DFT results

amorphous InGaZnO_x (In/Ga/Zn molar ratio 5/1/3), O atom (bonded to 1 In, 1 Ga and 2 Zn; 2.66 Å from the defect) at an O vacancy holding one H (charge +1; as H on metal; the missing O was bonded to 2 In, 1 Ga and 1 Zn; nearest metals Ga at 2.0 Å, In at 2.3 Å, In at 2.5 Å, Zn at 2.5 Å and In at 3.4 Å) by r²SCAN (remark: not checked against measurements; a learned potential made the glass; without the cell's charged background, about 0.2 eV higher per unit of positive charge; with the core hole its sign may differ) => initial-state O 1s binding-energy shift (relative to its element's mean in the defect-free film) 0.59 eV, initial-state O 1s binding-energy shift (relative to the same atom without the defect) 0.15 eV
H-passivated Si(100)-2×1 with each dimer atom bonded to one H, Mo(C6H6)2 adsorbed, 1.18 nm² cell by HSE06-D3(BJ)//r2SCAN+rVV10 (remark: not checked against measurements; a structure isn't fully relaxed) => molecular adsorption energy (negative if bound) -0.71 eV